Crystal, Symmetry, System, Theory, Remark, Result
Fe4IrAl5, -, "(110) film, about 8 Å thick, with In for the outermost Al", HSE12, -, computed energy band gap 0.00 eV
TiWRu3Co3, P-4m2, "neutral Co-on-Ru antisite (next to 6 Co, 2 Ru, 2 Ti and 2 W), 32-atom cell", r2SCAN, -, mean outward displacement of first-shell atoms from the defect site -0.035 angstrom; maximum host-atom displacement 0.037 angstrom
CuHf5Sb3, P6_3/mcm, "neutral Hf monovacancy (V_{Hf}) (7-fold site), 36 atoms/cell", r2SCAN, -, average DOS within approximately ±0.4 eV of the Fermi level 0.537 states/eV per atom
SnMn, P6/mmm, "(10-10) facet, 16.9 Å thin film", HISS, -, average DOS within approximately ±0.2 eV of the Fermi level 0.303 states/eV per atom; spin polarisation near the Fermi level -15.36 %; highest spin moment of any atom 4.309 Bohr magnetons
scheelite-type UGeO4, -, -, PBEsol, -, enthalpy of formation -2.42 eV/atom
Sb2VO5, P-1, "Ge substituting for Sb, 1 in 8", HSE06, -, computed E_gap (HOMO-LUMO) 1.426 eV; total spin moment ms of the cell 1 Bohr magnetons; highest spin moment of any atom 1.005 Bohr magnetons
wolfram, Pm-3n, "Na on a lattice site (Na_{W}) (14-fold site), 1-in-32 replacement", HSE06, -, substitution energy 4.95 eV
Nb2Mo6C3N5, P3m1, -, vdW-DF3-opt1, doubtful: it includes the strain energy of another functional's geometry, enthalpy of formation -0.60 eV/atom